Computed values

Q: What does LAK on r²SCAN geometries give for an O atom (bonded to 1 In and 2 Ga at 1.91 to 2.16 Å) in amorphous InGaO_x (In/Ga = 1/1) (defect-free quenched configuration #3) (remark: such values missed their lab check; a learned potential made the glass)?
A: The quadrupole coupling C_Q of ¹⁷O is 3.34 MHz.

Q: What does DFT-r2SCAN give for an O atom (bonded to 1 Ga and 3 Zn at 1.86 to 2.08 Å) in low-density amorphous InGaZnO₄ (5.53 g/cm³) (defect-free quenched configuration #5) (remark: such values missed their lab check; a learned potential made the glass; the sign means little, as η is near 1)?
A: The quadrupole coupling C_Q of ¹⁷O is 2.48 MHz and the field-gradient asymmetry η is 0.90.

Task: estimate the LAK on r²SCAN geometries result for an O atom (bonded to 1 Ga and 2 Zn; to 1 Ga and 3 Zn without the defect; 2.73 Å from the defect) at an O vacancy holding one H (charge +1; as H on metal; the missing O was bonded to 1 Ga and 2 Zn; nearest metals Zn at 1.7 Å, Zn at 1.8 Å, Ga at 2.6 Å, Zn at 3.1 Å and Ga at 3.2 Å) in amorphous In-Ga-Zn oxide (In:Ga:Zn = 1:1:2) (remark: such values missed their lab check; a learned potential made the glass).
Answer: quadrupole coupling C_Q of ¹⁷O -2.87 MHz

Q: What does DFT-r2SCAN give for an O atom (bonded to 1 Ga and 3 Zn; 3.24 Å from the defect) at an O vacancy (charge +2; the missing O was bonded to 1 In and 3 Zn; nearest metals Zn at 2.2 Å, In at 2.4 Å, Zn at 2.8 Å, Ga at 3.0 Å and Zn at 3.0 Å) in amorphous In-Ga-Zn oxide (In:Ga:Zn = 1:3:6) (remark: such values missed their lab check; a learned potential made the glass)?
A: The quadrupole coupling C_Q of ¹⁷O is 2.30 MHz and the field-gradient asymmetry η is 0.79.